rev-vdW-DF2//r²SCAN+rVV10 gives the reaction Ru(C6H6)(chd·H)* + H2 → RuH(C6H6)* + chd·H2 on amorphous Al2O3 (7.2 OH per nm²) after chemisorption of Ru(C6H6)(chd) as O-Ru(C6H6)(chd·H)* at O-H* sites, with no ligand released (1.11 nm² cell) (remark: not checked against measurements; one patch of a glass that a learned potential made; the slab has a lower form) an energy change of reaction from isolated reactants to adsorbed products of 0.54 eV, an overall reaction energy, separated reactants to separated products of 1.51 eV and a desorption energy E_des of the gas-phase product of 0.97 eV. optB88-vdW//r²SCAN+rVV10 predicts that the reaction MoO2(acac)* + H2 → (MoO2(acac)·H2)* (with its H-H bond parted) on amorphous WO3 with 4.1 OH per nm² (a model of tungsten's native oxide), carrying the product of MoO2(acac)2 → MoO2(acac)* + acac* (1.46 nm² cell) (remark: not checked against measurements; one patch of a glass that a learned potential made; other bonds change too; the path was followed in a higher electronic state; the precursor's own reaction is doubtful) has an energy change of reaction from isolated reactants to adsorbed products of 0.03 eV. optB88-vdW//r²SCAN+rVV10 gives the reaction Mo(CO)6 → Mo(CO)5* + CO on OCH3-functionalized α-cristobalite SiO2(101) (4.9 groups nm⁻²) (1.63 nm² cell) (remark: not checked against measurements) an energy change of reaction from isolated reactants to adsorbed products of 0.46 eV, an overall reaction energy, separated reactants to separated products of 0.58 eV and a desorption energy E_des of the gas-phase product of 0.13 eV. r²SCAN+rVV10 predicts that the reaction [C4H9S]* + MoO2Cl2 → Cl* + [C4H9S]MoO2Cl at a full inhibitor layer of butanethiol (bound by BuSH → C4H9S* + ½ H2; 5.7 per nm²) on clean Ir(111) (1.59 nm² cell) (remark: not checked against measurements) has an overall reaction energy, separated reactants to separated products of 2.19 eV. r²SCAN+rVV10 predicts that the reaction Ru(EtCp)2 → Ru(EtCp)* + EtCp* (Ru(EtCp)2 = bis(ethylcyclopentadienyl)ruthenium) on clean Cu(110) (1.08 nm² cell) (remark: not checked against measurements) has an energy change of reaction from isolated reactants to adsorbed products of -2.22 eV. HSE06-D3(BJ)//r²SCAN+rVV10 predicts that the reaction Mo(NMe2)3* + H2 → MoH(NMe2)2* + HNMe2 on amorphous TiO2 surface with 4.1 OH groups per nm² after tetrakis(dimethylamido)molybdenum reacts with O-H* to form O-Mo(NMe2)3* and release dimethylamine (1.46 nm² cell) (remark: not checked against measurements; one patch of a glass that a learned potential made; the precursor's own reaction is doubtful) has an energy change of reaction from isolated reactants to adsorbed products of -0.21 eV and a ΔE_rxn (separated reactants → separated products, surface annealed) of 0.73 eV. r²SCAN+rVV10 predicts that the reaction O-H* + MoCl5 → O-MoCl4* + HCl at a full inhibitor layer of (dimethylamino)trimethylsilane (bound by SiMe3(NMe2) + H* → SiC3H9* + C2H7N; 3.4 per nm²), less one molecule per cell, on (OH + H)/Si(100)-(2×1) (1 OH and 1 H per dimer, all OH on the same side of the row) (1.18 nm² cell) (remark: not checked against measurements) has an energy change of reaction from isolated reactants to adsorbed products of -0.91 eV and an overall reaction energy, separated reactants to separated products of -0.63 eV. rev-vdW-DF2//r²SCAN+rVV10 predicts that the reaction MoCl5 → MoCl4* + Cl* at a full inhibitor layer of acetic acid (bound by AcOH + OH* → C2H3O2* + H2O; 4.1 per nm²), less one molecule per cell, on amorphous MoO3 with 4.1 OH/nm² (model of the native oxide on Mo) (1.46 nm² cell) (remark: not checked against measurements; a product has no bond to the surface, and might desorb; a structure isn't fully relaxed; may be too low, as electrons probably enter the slab's coarsely sampled conduction band; one patch of a glass that a learned potential made; the reference layer relaxed to a lower form) has an energy change of reaction from isolated reactants to adsorbed products of -1.28 eV. r²SCAN+rVV10 gives the reaction [C4H9S]* + WOCl4 → Cl* + [C4H9S]WOCl3* at a full inhibitor layer of butanethiol (bound by BuSH → C4H9S* + ½ H2; 5.6 per nm²), less one molecule per cell, on clean TiN (100) facet (1.78 nm² cell) (remark: not checked against measurements; other bonds change too; the reference layer relaxed to a lower form) an energy change of reaction from isolated reactants to adsorbed products of -1.82 eV and an overall reaction energy, separated reactants to separated products of 0.51 eV. HSE06-D3(BJ)//r²SCAN+rVV10 predicts that the reaction [C6H5O]* + Ru(tmm)(CO)3 → [C6H5O]Ru(tmm)(CO)2* + CO (Ru(tmm)(CO)3 = tricarbonyl(trimethylenemethane)ruthenium) at a full inhibitor layer of phenol (bound by phenol → C6H5O* + H*; 1.7 per nm²) on amorphous Si3N4 with 4.3 NH2 and 4.3 NH per 100 Å² of surface (1.16 nm² cell) (remark: not checked against measurements; a product has no bond to the surface, and might desorb; its edge-sharing tetrahedra may be unusually reactive; one patch of a glass that a learned potential made; the slab has a lower form) has an energy change of reaction from isolated reactants to adsorbed products of 0.84 eV and an overall reaction energy, separated reactants to separated products of 1.04 eV. optB88-vdW//r²SCAN+rVV10 gives the reaction MoOCl4 → MoOCl3* + Cl* (opening one of the surface's Si-Ge bonds) on Si0.5Ge0.5(100)-(2×1), with one H on each dimer atom (1.22 nm² cell) (remark: not checked against measurements; one random arrangement of the alloy; other bonds change too) an energy change of reaction from isolated reactants to adsorbed products of -0.91 eV. optB88-vdW//r²SCAN+rVV10 predicts that the reaction HfCp2Me2 → C12H15Hf* + H* (by C-H scission; HfCp2Me2 = bis(cyclopentadienyl)dimethylhafnium) at a full inhibitor layer of acetic acid (bound by AcOH → C2H3O2* + ½ H2; 7.6 per nm²), less one molecule per cell, on clean Ru(0001) (1.57 nm² cell) (remark: not checked against measurements; a product has no bond to the surface, and might desorb; includes a rearrangement of the surface; other bonds change too; the inhibitors move aside, over an unknown barrier) has an energy change of reaction from isolated reactants to adsorbed products of 0.28 eV.